Cl substituting for Br (site 1 of 3) in Rb2CuBr3 (Pnma) (1 in 24) was studied in r2SCAN meta-GGA, where its a equals 13.14 angstrom, its unit-cell edge length b equals 4.398 angstrom, its c lattice constant equals 13.62 angstrom, its average distance from the impurity site to its closest neighbour equals 2.308 angstrom and its relative change in volume per atom equals -0.492 %.

Within HSE06 hybrid DFT, tetragonal BeZnTe₂ (No. 115) is found to have an a of 4.149 angstrom and a c lattice constant of 5.941 angstrom.

LaRu2Ga3 (P6/mmm) was studied in r2SCAN meta-GGA, where its a equals 5.518 angstrom and its c lattice constant equals 4.064 angstrom.

Within r2SCAN meta-GGA, hexagonal lanthanum aluminum germanide (No. 194) is found to have an a of 4.286 angstrom and a c lattice constant of 17.86 angstrom.